Calculated properties

At the LDA level, ZrWFe₂ (space group #123) shows a net magnetic moment μ of 0.47 μB/atom. At the GGA-PBEsol level, Co₁₀TiAl (space group #44) shows a net magnetic moment μ of 0.93 μB/atom.